Relaxed structures from a DFT study of these cases:
- a Ga dangling bond (backed by two As and one O) with added Br near the interface of Al2O3 on cation-terminated In0.5Ga0.5As(001)
- a Ga dangling bond (backed by two As and one O) near the interface of Al2O3 on cation-terminated In0.5Ga0.5As(001)

They can include metastable forms and reference structures, such as a clean host or a free molecule. Learned potentials proposed many of the starting structures, and made any amorphous part.

A periodic cell (Al58As48BrGa28HIn28O98, charge +4), relaxed in r2SCAN:
262
Lattice="11.849 0 0 0 11.7451 0 0.4268 0.5867 31.418" pbc="T T T"
In 0.473 0.118 -0.001
Ga 9.129 3.114 0.086
O 7.87 10.59 0.112
Ga 2.626 3.283 0.161
In 11.478 6.579 0.255
In 6.144 0.069 0.426
Ga 8.973 9.269 0.779
Ga 2.941 9.18 0.854
As 4.378 4.712 1.519
As 7.665 1.809 1.664
As 10.276 4.711 1.667
As 7.542 7.455 1.737
As 1.68 1.666 1.848
As 1.578 7.468 1.835
As 10.555 10.772 1.897
As 4.451 10.641 2.019
In 0.049 3.229 3.121
In 5.94 3.27 3.067
Ga 9.029 0.382 3.218
Ga 3.123 6.072 3.182
Ga 8.902 6.077 3.228
In 6.025 8.962 3.268
In 0.113 9.108 3.302
Ga 3.024 0.343 3.393
As 1.701 4.639 4.64
As 7.651 10.547 4.624
As 4.461 1.819 4.719
As 10.318 1.846 4.722
As 7.535 4.637 4.69
As 4.353 7.593 4.729
As 10.297 7.593 4.672
As 1.696 10.551 4.798
In 6.042 0.262 6.117
In 0.106 6.138 6.103
Ga 8.974 9.096 6.135
In 11.894 0.322 6.158
Ga 3.045 3.225 6.167
Ga 8.926 3.244 6.182
In 5.991 6.144 6.167
Ga 3.045 9.086 6.223
As 7.592 1.745 7.633
As 1.675 1.764 7.623
As 4.387 4.69 7.638
As 10.316 4.718 7.603
As 1.654 7.614 7.63
As 7.591 7.645 7.605
As 4.426 10.577 7.623
As 10.314 10.566 7.612
Ga 3.033 0.293 9.087
Ga 8.961 0.282 9.095
In 5.996 3.224 9.104
In 11.906 3.233 9.079
Ga 3.027 6.156 9.091
Ga 8.967 6.191 9.075
In 5.994 9.095 9.103
In 11.894 9.095 9.092
As 10.32 1.761 10.548
As 1.625 4.734 10.536
As 7.6 4.73 10.534
As 4.393 7.607 10.546
As 1.643 10.578 10.53
As 4.384 1.764 10.553
As 10.319 7.622 10.573
As 7.595 10.562 10.55
In 6.026 0.32 12.028
Ga 2.986 3.255 11.978
Ga 8.975 3.272 12.005
Ga 2.98 9.065 11.97
Ga 8.936 9.086 12.036
In 11.912 0.297 12.06
In 6.022 6.184 12.067
In 11.916 6.176 12.098
As 4.362 10.537 13.343
As 4.341 4.712 13.431
As 7.61 1.843 13.453
As 1.626 1.854 13.471
As 10.331 4.678 13.541
As 1.645 7.684 13.54
As 10.277 10.556 13.478
As 7.619 7.638 13.557
Ga 3.04 0.296 14.771
Ga 8.966 0.36 14.928
In 5.875 3.204 14.919
In 5.947 9.18 14.92
Ga 3.024 6.16 14.972
In 11.775 9.058 15.05
In 11.917 3.27 15.131
Ga 8.994 6.129 15.073
As 1.582 10.726 16.213
As 4.486 1.5 16.31
As 7.412 10.83 16.301
As 7.508 4.585 16.399
As 4.488 7.586 16.39
As 10.386 1.626 16.527
As 1.747 4.742 16.51
As 10.367 7.522 16.637
Ga 2.86 9.043 17.428
Ga 8.743 9.172 17.521
Ga 3.081 2.936 17.675
Ga 8.724 2.869 17.842
In 6.421 6.472 17.849
In 0.465 0.484 18.093
O 1.489 7.983 18.145
In 6.085 0.429 18.38
In 0.432 6.165 18.41
O 7.365 8.217 18.381
O 1.638 2.146 18.596
O 7.89 1.569 18.909
O 4.376 3.337 18.938
Br 9.651 4.742 19.068
O 2.802 10.018 19.078
O 8.755 10.213 19.12
O 3.458 6.047 19.502
O 4.311 0.713 19.572
Al 1.349 8.956 19.607
O 5.747 10.297 19.668
O 0.906 4.645 19.831
Al 4.633 4.834 19.805
O 6.133 5.819 19.802
Al 7.24 9.329 19.793
O 11.497 9.322 19.824
O 11.706 11.752 19.984
Al 1.212 2.955 20.12
Al 4.032 10.792 20.149
Al 10.218 10.653 20.151
O 11.839 6.951 20.486
Al 4.414 2.235 20.61
Al 8.067 1.476 20.77
O 11.501 2.51 20.799
O 6.315 2.173 20.876
O 2.304 8.304 20.942
Al 3.176 6.818 20.998
O 9.617 0.49 21.109
O 2.67 2.906 21.118
O 7.23 8.218 21.195
Al 0.551 5.523 21.308
Al 11.022 8.337 21.346
O 4.819 4.008 21.378
Al 6.263 6.707 21.382
O 9.604 9.541 21.41
O 8.604 3.075 21.526
Al 11.454 0.871 21.677
O 3.209 10.602 21.783
Al 10.341 3.305 21.936
Al 6.75 3.669 21.914
O 7.389 11.897 21.907
O 2.218 5.678 22.027
O 4.619 6.933 21.994
O 4.356 1.139 22.16
O 11.038 4.909 22.263
O 1.293 0.92 22.39
O 6.985 5.418 22.36
Al 3.127 4.071 22.464
O 9.927 7.383 22.468
Al 8.524 8.546 22.51
O 0.371 9.046 22.513
Al 2.191 9.23 22.469
Al 6.029 1.042 22.624
Al 9.013 11.473 22.82
Al 2.906 12.077 22.831
O 10.892 11.429 23.037
O 11.052 2.284 23.215
O 6.548 2.663 23.351
Al 10.33 6.032 23.503
O 1.644 3.747 23.606
O 2.924 8.092 23.638
O 4.217 4.737 23.703
O 8.585 9.948 23.684
Al 1.102 2.053 23.798
Al 3.843 6.545 23.802
O 7.627 7.669 23.832
Al 11.847 10.215 23.818
O 8.863 1.157 23.951
Al 7.338 5.962 24.043
O 1.837 10.33 24.058
O 9.007 5.156 24.238
O 2.846 1.291 24.354
O 11.808 6.368 24.442
O 6.21 12.179 24.384
Al 7.358 1.766 24.613
Al 1.226 5.103 24.737
O 5.307 6.771 24.763
Al 10.353 1.651 24.881
Al 8.205 8.919 25.109
Al 2.45 8.979 25.101
O 12.131 1.442 25.229
O 11.062 9.541 25.239
Al 5.085 4.675 25.256
O 6.853 4.767 25.254
O 2.68 5.92 25.265
O 6.389 9.521 25.411
O 9.504 7.544 25.548
Al 8.581 4.115 25.703
Al 11.451 7.766 25.705
O 10.272 3.324 25.767
Al 3.731 1.469 25.882
Al 5.431 8.133 25.902
Al 6.101 11.202 25.858
O 4.663 3.033 25.98
O 7.858 2.499 26.09
O 1.291 8.311 26.221
O 3.772 8.752 26.229
O 1.068 4.296 26.317
O 9.787 12.221 26.267
O 4.604 11.806 26.553
O 8.629 9.672 26.714
Al 10.319 10.485 26.697
Al 0.771 1.039 26.839
O 4.573 5.353 26.938
Al 2.658 5.096 27.024
Al 9.414 6.627 27.049
O 11.178 6.564 27.049
O 2.425 1.488 27.125
Al 11.445 3.651 27.074
O 6.604 7.459 27.107
O 12.125 11.166 27.068
O 6.969 12.024 27.216
Al 8.488 1.233 27.347
O 8.786 5.002 27.257
Al 2.637 8.088 27.601
Al 4.896 3.659 27.744
O 11.597 2.066 27.889
O 1.961 6.441 27.995
Al 7.678 8.796 28.049
Al 5.632 6.317 28.142
O 3.132 3.802 28.232
O 10.857 9.427 28.218
Al 5.429 12.114 28.341
Al 12.146 6.194 28.434
O 4.201 7.565 28.43
O 4.944 2.094 28.493
O 6.323 4.592 28.491
O 8.903 7.422 28.477
O 6.138 9.699 28.51
O 8.896 2.622 28.558
Al 12.233 10.405 28.619
Al 3.111 1.95 28.747
Al 8.068 4.18 28.705
O 11.752 4.49 28.68
O 1.98 9.515 28.709
O 9.235 11.998 28.802
Al 10.507 1.432 29.192
O 3.728 11.902 29.155
Al 10.036 8.439 29.457
Al 5.228 8.555 29.454
O 8.487 9.451 29.565
O 11.47 7.156 29.686
Al 8.052 11.108 29.746
O 11.74 11.77 29.72
O 6.2 7.086 29.775
Al 3.047 10.467 29.762
O 6.523 12.03 29.83
O 1.772 2.147 29.961
Al 0.633 3.524 29.986
O 8.359 4.71 30.441
O 10.91 2.659 30.585
O 4.206 9.383 30.606
H 4.178 3.27 30.695
O 1.458 4.644 31.073
O 10.498 8.777 31.202
O 2.163 10.789 31.265
In 6.989 6.164 31.407

A periodic cell (Al58As48BrGa28HIn28O98), relaxed in r2SCAN:
262
Lattice="11.849 0 0 0 11.7451 0 0.4268 0.5867 31.418" pbc="T T T"
In 6.547 5.623 0.023
In 0.478 0.103 0.065
Ga 9.115 3.128 0.105
O 7.89 10.585 0.135
Ga 2.679 3.308 0.246
In 11.445 6.602 0.278
In 6.148 0.058 0.455
Ga 2.93 9.168 0.866
Ga 8.992 9.271 0.856
As 4.395 4.748 1.514
As 7.66 1.812 1.657
As 10.27 4.712 1.666
As 7.545 7.469 1.748
As 1.692 1.669 1.828
As 1.561 7.47 1.833
As 10.561 10.783 1.887
As 4.438 10.637 2.01
In 0.065 3.223 3.124
In 5.935 3.274 3.073
Ga 9.034 0.373 3.225
Ga 3.12 6.089 3.191
Ga 8.897 6.081 3.245
In 6.015 8.97 3.286
In 0.097 9.121 3.318
Ga 3.019 0.357 3.396
As 1.701 4.646 4.633
As 7.648 10.553 4.624
As 4.472 1.812 4.716
As 10.318 1.851 4.714
As 7.527 4.64 4.688
As 4.345 7.604 4.732
As 10.306 7.585 4.673
As 1.695 10.56 4.791
In 6.047 0.261 6.13
In 0.107 6.143 6.112
Ga 8.969 9.091 6.13
In 11.898 0.323 6.161
Ga 3.049 3.232 6.157
Ga 8.927 3.245 6.179
In 5.987 6.149 6.169
Ga 3.036 9.097 6.225
As 1.675 1.774 7.623
As 7.594 1.751 7.639
As 4.389 4.692 7.639
As 10.324 4.712 7.604
As 1.653 7.622 7.638
As 7.59 7.648 7.611
As 4.423 10.579 7.631
As 10.311 10.567 7.611
Ga 3.037 0.299 9.081
Ga 8.962 0.287 9.091
In 5.993 3.228 9.104
In 11.901 3.23 9.084
Ga 3.027 6.16 9.083
Ga 8.976 6.19 9.066
In 5.991 9.097 9.104
In 11.893 9.1 9.093
As 1.63 4.734 10.537
As 7.613 4.728 10.534
As 1.645 10.585 10.538
As 4.385 1.767 10.564
As 10.325 1.753 10.566
As 4.395 7.602 10.555
As 10.321 7.624 10.582
As 7.595 10.568 10.553
In 6.027 0.32 12.016
Ga 2.985 3.263 11.965
Ga 8.975 3.27 12.003
In 6.04 6.184 12.045
Ga 2.982 9.065 11.959
Ga 8.936 9.094 12.021
In 11.919 0.295 12.06
In 11.929 6.176 12.084
As 4.363 10.536 13.348
As 4.371 4.703 13.422
As 7.608 1.841 13.467
As 1.624 1.868 13.482
As 10.325 4.7 13.544
As 10.289 10.549 13.484
As 7.619 7.641 13.551
As 1.639 7.694 13.551
Ga 3.027 0.294 14.734
Ga 8.965 0.342 14.893
In 5.864 3.185 14.916
Ga 3.07 6.184 14.904
In 5.968 9.188 14.888
In 11.871 3.258 15.1
Ga 9.036 6.194 15.064
In 11.716 9.002 15.058
As 1.549 10.726 16.177
As 4.505 1.433 16.314
As 7.47 10.783 16.311
As 7.534 4.568 16.367
As 1.847 4.661 16.42
As 4.497 7.607 16.387
As 10.356 1.628 16.534
As 10.425 7.443 16.716
Ga 2.902 9.136 17.382
Ga 8.79 9.105 17.462
Ga 3.096 2.856 17.617
Ga 8.71 2.888 17.847
In 6.446 6.446 17.771
In 0.428 0.49 18.036
O 1.568 8.04 18.148
In 6.116 0.379 18.276
O 7.385 8.174 18.354
In 1.145 6.049 18.485
O 1.653 2.106 18.61
O 7.879 1.562 18.918
O 4.319 3.357 18.944
Br 9.643 4.692 19.113
O 2.819 10.085 19.076
O 8.773 10.159 19.11
O 3.261 6.024 19.544
O 4.391 0.717 19.597
Al 1.388 9.011 19.596
Al 7.25 9.289 19.736
O 5.751 10.244 19.668
Al 4.547 4.859 19.79
O 5.993 5.895 19.757
O 11.527 9.298 19.826
O 0.897 4.562 19.925
O 11.705 11.724 19.966
Al 1.226 2.875 20.142
Al 10.225 10.606 20.12
Al 4.074 10.803 20.144
Al 4.439 2.255 20.587
O 11.99 6.954 20.559
Al 8.063 1.472 20.748
O 11.506 2.459 20.829
O 6.325 2.226 20.897
O 2.362 8.378 20.943
O 9.614 0.465 21.107
O 2.673 2.861 21.15
Al 3.124 6.846 21.067
O 7.247 8.2 21.174
Al 6.244 6.712 21.344
Al 11.082 8.311 21.34
O 4.776 4.046 21.366
Al 0.543 5.49 21.358
O 9.65 9.516 21.411
Al 11.455 0.811 21.642
O 8.613 3.049 21.565
O 3.246 10.641 21.806
Al 10.349 3.274 21.944
Al 6.791 3.674 21.926
O 7.384 11.92 21.909
O 4.607 6.919 21.987
O 2.22 5.672 22.093
O 4.375 1.194 22.175
O 11.025 4.882 22.293
O 6.98 5.431 22.337
O 1.285 0.898 22.395
Al 3.141 4.048 22.468
O 9.953 7.366 22.46
Al 8.55 8.534 22.479
O 0.398 9.061 22.52
Al 2.214 9.273 22.484
Al 6.041 1.074 22.626
Al 9.017 11.477 22.805
Al 2.93 12.129 22.809
O 10.896 11.425 23.041
O 11.054 2.296 23.257
O 6.561 2.686 23.375
Al 10.317 6.022 23.512
O 1.645 3.728 23.612
O 2.935 8.092 23.632
O 4.224 4.717 23.721
O 8.587 9.946 23.658
Al 1.073 2.041 23.797
Al 3.837 6.527 23.815
O 7.65 7.67 23.815
Al 11.852 10.214 23.826
O 8.871 1.145 23.959
Al 7.301 5.976 24.04
O 1.836 10.319 24.089
O 8.982 5.162 24.242
O 2.845 1.288 24.356
O 11.801 6.352 24.45
O 6.216 12.186 24.382
Al 7.372 1.761 24.618
Al 1.224 5.09 24.735
O 5.327 6.791 24.726
Al 10.352 1.655 24.901
Al 8.211 8.921 25.085
Al 2.445 8.96 25.103
O 12.131 1.423 25.24
O 11.059 9.536 25.24
Al 5.09 4.618 25.262
O 6.844 4.77 25.254
O 2.672 5.923 25.256
O 6.39 9.522 25.386
O 9.511 7.541 25.546
Al 8.576 4.125 25.713
Al 11.445 7.755 25.712
O 10.276 3.338 25.782
Al 3.731 1.442 25.888
Al 5.433 8.136 25.889
Al 6.114 11.201 25.856
O 4.676 2.998 25.982
O 7.868 2.505 26.082
O 1.285 8.294 26.22
O 3.768 8.729 26.225
O 1.074 4.284 26.315
O 9.784 12.223 26.279
O 4.606 11.779 26.54
O 8.622 9.677 26.688
Al 10.317 10.485 26.701
Al 0.774 1.026 26.85
O 4.571 5.338 26.912
Al 2.657 5.085 27.029
O 2.43 1.471 27.126
Al 11.454 3.645 27.093
Al 9.41 6.633 27.055
O 11.174 6.552 27.058
O 6.599 7.452 27.084
O 12.131 11.151 27.07
O 6.98 12.03 27.207
O 8.763 5.02 27.26
Al 8.493 1.253 27.374
Al 2.632 8.074 27.607
Al 4.895 3.639 27.752
O 11.582 2.049 27.875
O 1.949 6.43 27.989
Al 7.652 8.819 28.029
Al 5.631 6.314 28.135
O 3.141 3.789 28.217
O 10.842 9.434 28.215
O 4.192 7.536 28.422
O 6.073 9.694 28.433
Al 5.442 12.075 28.357
O 4.947 2.065 28.482
O 8.846 2.643 28.548
O 6.305 4.592 28.483
Al 12.138 6.188 28.458
O 8.888 7.446 28.463
Al 12.233 10.396 28.63
Al 8.052 4.199 28.727
O 11.775 4.476 28.689
O 1.981 9.5 28.698
Al 3.112 1.931 28.764
O 9.259 12.026 28.824
O 3.734 11.877 29.145
Al 10.574 1.401 29.231
Al 5.217 8.55 29.436
Al 10.008 8.457 29.463
O 8.45 9.481 29.52
O 6.218 7.103 29.747
O 11.453 7.168 29.685
O 11.767 11.757 29.724
Al 3.043 10.453 29.768
Al 8.095 11.139 29.794
O 6.538 12.003 29.834
O 1.747 2.115 29.92
Al 0.662 3.519 30.024
O 8.353 4.738 30.438
O 10.915 2.664 30.577
O 4.202 9.366 30.593
H 4.149 3.245 30.699
O 1.508 4.643 31.065
O 10.471 8.802 31.183
O 2.153 10.767 31.25

A periodic cell (Al58As48BrGa28HIn28O98), relaxed in r2SCAN:
262
Lattice="11.849 0 0 0 11.7451 0 0.4268 0.5867 31.418" pbc="T T T"
In 6.543 5.632 0.028
In 0.47 0.122 0.061
Ga 9.111 3.14 0.108
O 7.884 10.601 0.131
Ga 2.671 3.32 0.246
In 11.443 6.611 0.279
In 6.144 0.072 0.455
Ga 2.922 9.186 0.867
Ga 8.985 9.285 0.851
As 4.39 4.756 1.519
As 7.656 1.823 1.662
As 10.266 4.724 1.669
As 1.685 1.68 1.831
As 1.558 7.483 1.835
As 7.542 7.481 1.751
As 10.555 10.794 1.888
As 4.435 10.649 2.013
In 0.058 3.233 3.129
In 5.929 3.283 3.078
Ga 9.028 0.38 3.228
Ga 3.114 6.099 3.194
Ga 8.892 6.09 3.248
In 6.009 8.978 3.288
In 0.089 9.13 3.319
Ga 3.013 0.366 3.399
As 1.695 4.655 4.639
As 7.642 10.559 4.629
As 4.466 1.819 4.722
As 10.312 1.858 4.719
As 7.523 4.648 4.693
As 4.34 7.612 4.736
As 10.302 7.592 4.679
As 1.69 10.566 4.795
In 6.039 0.265 6.135
In 0.099 6.147 6.12
Ga 8.963 9.095 6.135
In 11.891 0.328 6.165
Ga 3.043 3.238 6.162
Ga 8.921 3.249 6.184
In 5.98 6.153 6.173
Ga 3.03 9.101 6.23
As 1.669 1.778 7.629
As 7.588 1.753 7.646
As 4.383 4.696 7.648
As 10.315 4.715 7.615
As 1.649 7.623 7.647
As 7.583 7.651 7.617
As 4.418 10.582 7.638
As 10.306 10.569 7.617
Ga 3.03 0.301 9.087
Ga 8.956 0.285 9.098
In 5.988 3.23 9.111
In 11.896 3.233 9.09
Ga 3.02 6.16 9.095
Ga 8.962 6.19 9.076
In 5.985 9.098 9.111
In 11.888 9.101 9.098
As 1.639 10.585 10.545
As 4.381 1.766 10.57
As 10.319 1.752 10.571
As 1.622 4.732 10.55
As 7.598 4.731 10.552
As 4.392 7.603 10.567
As 10.313 7.623 10.587
As 7.59 10.563 10.566
In 6.021 0.319 12.024
Ga 2.979 3.255 11.975
Ga 8.967 3.266 12.006
Ga 2.981 9.07 11.967
Ga 8.93 9.083 12.032
In 11.91 0.292 12.065
In 6.017 6.178 12.072
In 11.915 6.176 12.091
As 4.338 4.703 13.448
As 4.365 10.534 13.362
As 1.626 1.848 13.486
As 7.603 1.839 13.475
As 10.275 10.547 13.494
As 10.334 4.673 13.551
As 7.617 7.631 13.576
As 1.64 7.686 13.552
Ga 3.034 0.292 14.755
Ga 8.964 0.349 14.908
In 5.854 3.184 14.913
Ga 3.017 6.159 14.95
In 5.952 9.175 14.91
In 11.766 9.044 15.04
In 11.928 3.271 15.112
Ga 8.997 6.119 15.053
As 1.575 10.719 16.216
As 4.468 1.485 16.332
As 7.443 10.803 16.316
As 7.499 4.571 16.394
As 4.483 7.585 16.39
As 10.38 1.631 16.525
As 1.747 4.75 16.519
As 10.372 7.495 16.653
Ga 2.857 9.046 17.41
Ga 8.753 9.146 17.492
Ga 3.071 2.947 17.635
Ga 8.706 2.866 17.812
In 6.412 6.464 17.812
In 0.447 0.501 18.056
O 1.505 7.976 18.162
In 6.074 0.413 18.288
In 0.396 6.173 18.346
O 7.375 8.191 18.381
O 1.643 2.141 18.602
O 7.871 1.577 18.911
O 4.355 3.337 18.949
Br 9.637 4.723 19.095
O 2.806 10.018 19.088
O 8.762 10.185 19.128
O 3.461 6.054 19.513
O 4.34 0.704 19.596
Al 1.36 8.959 19.601
O 5.736 10.259 19.676
O 0.897 4.657 19.819
Al 4.633 4.839 19.793
O 6.131 5.822 19.798
Al 7.236 9.314 19.763
O 11.51 9.331 19.84
O 11.699 11.758 19.974
Al 1.215 2.97 20.099
Al 10.219 10.649 20.135
Al 4.045 10.785 20.14
O 11.838 6.966 20.5
Al 4.412 2.244 20.586
Al 8.058 1.486 20.749
O 11.513 2.514 20.808
O 6.313 2.196 20.896
Al 3.174 6.829 20.998
O 2.305 8.317 20.956
O 9.614 0.5 21.107
O 2.661 2.916 21.121
O 7.24 8.22 21.193
Al 0.55 5.532 21.287
O 4.811 4.026 21.381
Al 6.26 6.714 21.364
Al 11.034 8.348 21.35
O 9.623 9.559 21.428
O 8.604 3.077 21.539
Al 11.461 0.863 21.643
O 3.218 10.619 21.797
Al 10.345 3.308 21.929
Al 6.751 3.684 21.915
O 7.388 11.917 21.908
O 2.216 5.688 22.03
O 4.62 6.948 21.998
O 4.354 1.178 22.171
O 11.044 4.915 22.26
O 1.289 0.925 22.391
O 6.985 5.434 22.361
Al 3.132 4.08 22.453
O 9.927 7.394 22.476
Al 8.527 8.56 22.502
O 0.374 9.056 22.529
Al 2.192 9.249 22.474
Al 6.032 1.075 22.61
Al 9.018 11.487 22.804
Al 2.913 12.106 22.821
O 10.897 11.445 23.033
O 11.053 2.314 23.232
O 6.552 2.688 23.362
Al 10.334 6.035 23.493
O 1.648 3.754 23.609
O 2.924 8.108 23.643
O 4.215 4.752 23.705
O 8.58 9.965 23.679
Al 1.088 2.064 23.791
Al 3.841 6.559 23.797
O 7.631 7.685 23.833
Al 11.844 10.231 23.823
O 8.871 1.164 23.949
Al 7.339 5.978 24.04
O 1.829 10.339 24.073
O 9.006 5.172 24.24
O 2.842 1.299 24.355
O 11.801 6.374 24.448
O 6.215 12.194 24.375
Al 7.367 1.774 24.605
Al 1.224 5.109 24.735
O 5.299 6.797 24.759
Al 10.351 1.671 24.888
Al 8.2 8.936 25.103
Al 2.44 8.987 25.105
O 12.129 1.447 25.229
O 11.054 9.556 25.24
Al 5.084 4.686 25.256
O 6.85 4.793 25.254
O 2.672 5.936 25.26
O 6.38 9.537 25.399
O 9.501 7.562 25.557
Al 8.579 4.136 25.713
Al 11.439 7.774 25.712
O 10.275 3.349 25.777
Al 3.731 1.478 25.883
Al 5.422 8.153 25.905
Al 6.107 11.221 25.855
O 4.665 3.044 25.971
O 7.864 2.517 26.073
O 1.28 8.318 26.22
O 3.76 8.764 26.232
O 9.782 0.494 26.271
O 1.067 4.304 26.315
O 4.604 11.812 26.538
O 8.618 9.697 26.7
Al 10.313 10.504 26.701
Al 0.772 1.048 26.841
O 4.568 5.367 26.927
Al 2.654 5.108 27.027
O 2.426 1.497 27.121
Al 11.449 3.663 27.091
Al 9.407 6.649 27.061
O 11.172 6.57 27.057
O 6.598 7.471 27.095
O 12.128 11.174 27.067
O 6.976 12.047 27.206
O 8.768 5.032 27.261
Al 8.491 1.267 27.364
Al 2.628 8.099 27.608
Al 4.892 3.666 27.742
O 11.579 2.067 27.871
O 1.947 6.453 27.99
Al 7.653 8.833 28.039
Al 5.629 6.333 28.145
O 3.136 3.812 28.216
O 10.844 9.451 28.216
O 4.19 7.564 28.424
O 6.079 9.712 28.45
Al 5.439 12.105 28.353
O 4.943 2.093 28.472
O 8.847 2.656 28.542
O 6.307 4.611 28.484
Al 12.137 6.205 28.456
O 8.887 7.459 28.472
Al 12.231 10.419 28.627
Al 8.051 4.212 28.726
O 11.771 4.494 28.689
O 1.978 9.525 28.7
Al 3.108 1.957 28.758
O 9.255 12.04 28.817
O 3.733 11.903 29.144
Al 10.565 1.421 29.224
Al 5.214 8.571 29.444
Al 10.012 8.473 29.465
O 8.455 9.496 29.527
O 11.455 7.184 29.686
O 11.761 11.777 29.723
O 6.207 7.117 29.759
Al 3.042 10.478 29.769
Al 8.088 11.155 29.788
O 6.536 12.03 29.832
O 1.743 2.135 29.919
Al 0.656 3.537 30.022
O 8.35 4.748 30.44
O 10.909 2.679 30.575
O 4.197 9.389 30.597
H 4.144 3.259 30.701
O 1.5 4.658 31.069
O 10.471 8.814 31.188
O 2.15 10.79 31.252
